Computed values

tetragonal CrSi in #129 by DFT (r2SCAN) → reflectivity at 450 nm 41 %, reflectivity at 550 nm 46 %, reflectivity at 633 nm 54 %, reflectivity at 650 nm 55 %